Computed values

With DFT-r2SCAN, we obtain for DySCl (space group P21/c) a highest phonon frequency ω_max of 352 1/cm, a highest long-wavelength LO phonon frequency ω_LO of 352 1/cm, a ⟨ω_ph⟩ of 173 1/cm, a Debye temp. (from avg. phonon frequency) of 332 K, a width of the widest forbidden frequency range between phonon bands of 0 1/cm and a ZPE of 32.2 meV/atom.
With DFT-r2SCAN, we obtain for ThAgPO (space group P4/nmm) (remark: may be too low, without LO-TO splitting) a highest phonon frequency ω_max of 563 1/cm.
With DFT-r2SCAN, we obtain for the calcium palladium silicide CaPd2Si2 (space group I4/mmm) a highest phonon frequency ω_max of 374 1/cm, a ⟨ω_ph⟩ of 196 1/cm, a Debye temp. (from avg. phonon frequency) of 376 K, a width of the widest forbidden frequency range between phonon bands of 59 1/cm, a ZPE of 36.5 meV/atom and a specific heat at constant volume at 298 K of 0.370 J g⁻¹ K⁻¹.
With DFT-r2SCAN, we obtain for terbium oxide chloride (TbOCl) (space group P4/nmm) a highest phonon frequency ω_max of 608 1/cm, a highest long-wavelength LO phonon frequency ω_LO of 578 1/cm, a ⟨ω_ph⟩ of 251 1/cm, a Debye temp. (from avg. phonon frequency) of 481 K, a width of the widest forbidden frequency range between phonon bands of 113 1/cm and a ZPE of 46.6 meV/atom.
With r2SCAN+rVV10, we obtain for Ba(AsF6)2 (space group P1) a highest phonon frequency ω_max of 784 1/cm, a highest long-wavelength LO phonon frequency ω_LO of 784 1/cm, a ⟨ω_ph⟩ of 334 1/cm, a Debye temp. (from avg. phonon frequency) of 640 K, a width of the widest forbidden frequency range between phonon bands of 88 1/cm and a ZPE of 62.1 meV/atom.
With r2SCAN+rVV10, we obtain for La3MnS6 (space group Cmc21) (remark: may be too low, without LO-TO splitting) a highest phonon frequency ω_max of 352 1/cm.
Calculations on CuSeF (space group C2/m) with r2SCAN+rVV10 yield a highest phonon frequency ω_max of 318 1/cm, a ⟨ω_ph⟩ of 180 1/cm, a Debye temp. (from avg. phonon frequency) of 346 K, a width of the widest forbidden frequency range between phonon bands of 0 1/cm, a ZPE of 33.6 meV/atom and a specific heat at constant volume at 298 K of 0.430 J g⁻¹ K⁻¹.
Calculations on the cesium indium iodide Cs3In2I7 (space group I4/mmm) with r2SCAN+rVV10 (remark: has imaginary modes; may be too low, without LO-TO splitting) yield a highest phonon frequency ω_max of 130 1/cm.
With DFT-r2SCAN, we obtain for Mg15Si (space group P-6m2) a highest phonon frequency ω_max of 281 1/cm, a ⟨ω_ph⟩ of 180 1/cm, a Debye temp. (from avg. phonon frequency) of 345 K, a width of the widest forbidden frequency range between phonon bands of 0 1/cm, a ZPE of 33.5 meV/atom and a specific heat at constant volume at 298 K of 0.950 J g⁻¹ K⁻¹.
Calculations on C6H10EuN3O11P2 (space group C2/c) with r2SCAN+rVV10 yield a highest phonon frequency ω_max of 3407 1/cm, a highest long-wavelength LO phonon frequency ω_LO of 3407 1/cm, a ⟨ω_ph⟩ of 950 1/cm, a Debye temp. (from avg. phonon frequency) of 1823 K, a width of the widest forbidden frequency range between phonon bands of 1316 1/cm and a ZPE of 176.7 meV/atom.
With DFT-r2SCAN, we obtain for InGaO3 II a highest phonon frequency ω_max of 677 1/cm, a ⟨ω_ph⟩ of 357 1/cm, a Debye temp. (from avg. phonon frequency) of 686 K, a width of the widest forbidden frequency range between phonon bands of 0 1/cm, a ZPE of 66.5 meV/atom and a specific heat at constant volume at 298 K of 0.411 J g⁻¹ K⁻¹.
With DFT-r2SCAN, we obtain for rock-salt scandium mononitride a highest phonon frequency ω_max of 673 1/cm, a highest long-wavelength LO phonon frequency ω_LO of 656 1/cm, a ⟨ω_ph⟩ of 381 1/cm, a Debye temp. (from avg. phonon frequency) of 731 K, a width of the widest forbidden frequency range between phonon bands of 0 1/cm and a ZPE of 70.9 meV/atom. As measured, it has a Debye temperature of 721 K. As measured, ScN (Fm-3m) has a zone-centre LO phonon of 677 cm⁻¹ (film).
With r2SCAN+U, we obtain for the lithium manganese fluoride Li2MnF5 (space group C2/c) a highest phonon frequency ω_max of 686 1/cm, a highest long-wavelength LO phonon frequency ω_LO of 686 1/cm, a ⟨ω_ph⟩ of 306 1/cm, a Debye temp. (from avg. phonon frequency) of 587 K, a width of the widest forbidden frequency range between phonon bands of 32 1/cm and a ZPE of 56.9 meV/atom.
Calculations on La(CN2)Br (space group P21/m) with DFT-r2SCAN yield a highest phonon frequency ω_max of 2152 1/cm, a highest long-wavelength LO phonon frequency ω_LO of 2146 1/cm, a ⟨ω_ph⟩ of 442 1/cm, a Debye temp. (from avg. phonon frequency) of 849 K, a width of the widest forbidden frequency range between phonon bands of 712 1/cm and a ZPE of 82.3 meV/atom.
With DFT-r2SCAN, we obtain for La3ScO6 (space group Cmc21) a highest phonon frequency ω_max of 653 1/cm, a highest long-wavelength LO phonon frequency ω_LO of 647 1/cm, a ⟨ω_ph⟩ of 284 1/cm, a Debye temp. (from avg. phonon frequency) of 546 K, a width of the widest forbidden frequency range between phonon bands of 22 1/cm and a ZPE of 52.9 meV/atom.
With DFT-r2SCAN, we obtain for Cs2NiFe(CN)6 (space group Fm-3m) a highest phonon frequency ω_max of 2198 1/cm, a ⟨ω_ph⟩ of 529 1/cm, a Debye temp. (from avg. phonon frequency) of 1015 K, a width of the widest forbidden frequency range between phonon bands of 1504 1/cm, a ZPE of 98.4 meV/atom and a specific heat at constant volume at 298 K of 0.529 J g⁻¹ K⁻¹.